DFT results

* bulk α (corundum, R-3c) Ga2O3: r2SCAN+rVV10 (remark: not checked against measurements) volume per cation 24.15 Å³, excess energy over the bulk β (C2/m) phase -1.3 meV per cation